VNbO4 [P-42_1m, #113]
functional: vdW-DF
remark: doubtful: it includes the strain energy of another functional's geometry
ΔHf: -2.74 eV/atom

Zr5Ti4Ir4 [I4/m], (101) surface, 4.0 Å film
functional: r2SCAN
N(E) within ~0.2 eV of EF: 1.119 states/eV per atom

UBC (uranium boron carbide) [Cmcm, #63], (100)-oriented surface, 7.2 Å thick film
functional: r2SCAN
surface energy γ: 2.83 J/m²

Au5Cu2Ni2 [Imm2, #44]
functional: PBEsol
average distance from Ni to its 12 nearest neighbors: 2.711 Å

ZrMo4 (100) surface [I4/m, #87], 14.3 Å thick film
functional: PBEsol
N(E) within ~0.2 eV of EF: 0.799 states/eV per atom

Pt5PdTe12 [C2/m, #12], Vac_Pt× (site 2 of 3), 36-atom simulation cell, with respect to the elemental phases
functional: rev-vdW-DF2
remark: doubtful: it includes the strain energy of another functional's geometry
formation enthalpy: 1.93 eV

La3Co3Sb (0001) surface [P6_3/m, #176], 8.5 Å thick film
functional: PBEsol
surface energy γ: 1.04 J/m²

Ir2Pt (100) surface [I4/mmm, #139], 6.8 Å thick film
functional: HSEsol+SOC
N(E) within ~0.2 eV of EF: 0.927 states/eV per atom

TiNi2Cu [Pmmn, #59], Nb_Ti, 1 out of 8
functional: PBEsol
N(E) within ~0.4 eV of EF: 0.554 states/eV per atom

KHBr2 [I4/mcm]
functional: PBEsol
elastic constant C13: 6.63 GPa
elastic constant C33: 16.96 GPa
elastic constant C44: 5.20 GPa
ν (Hill average): 0.269
polycrystalline P-wave velocity: 2.716 km/s
transverse sound velocity vt of the polycrystalline aggregate: 1.528 km/s

TaS2 [R-3m]
functional: optB88-vdW
N(E) within ~0.4 eV of EF: 0.460 states/eV per atom

Hf3Sb (110) surface [I-4, #82], 15.7 Å thick film
functional: r2SCAN
E_vac − EF: 3.56 eV